| compound | case | method | remark | share of sites whose stable charge is +1 [%] |
|---|---|---|---|---|
| interstitial H in amorphous In-Ge oxide (In:Ge = 5:1) | 18 sampled sites that can trap electrons, Fermi level at the conduction band minimum | r2SCAN | a learned potential made the glass; not checked against measurements | 100 |
| an O vacancy holding one H in amorphous In2O3 (in cells of 150 atoms) | 7 sampled sites that can trap electrons, Fermi level at the conduction band minimum | HSE06 (relaxed in HSE06) | a learned potential made the glass; not checked against measurements | 100 |
| O vacancy capturing one H in amorphous In-Sn-O (In:Sn = 5:1) | 7 sampled electron trap sites, EF at the CBM | r2SCAN | a learned potential made the glass; not checked against measurements | 100 |
| hydrogen interstitial (H_i) in amorphous In-Nb oxide with In:Nb = 5:1 | 12 sampled electron trap sites, EF at the CBM | r2SCAN | a learned potential made the glass; not checked against measurements; single trapped electrons weren't searched, and may be lower in hybrids | 100 |